Within HSE06 on r2SCAN geometries, an O atom (bonded to 1 In, 1 Ga and 1 Zn at 1.87 to 2.06 Å) in InGaZnO4 (amorphous, low density, 5.24 g/cm³) (defect-free, melt-quenched sample 5) (remark: such values missed their lab check; a learned potential made the glass) is found to have a nuclear quadrupole coupling constant C_Q of ¹⁷O of 5.20 MHz.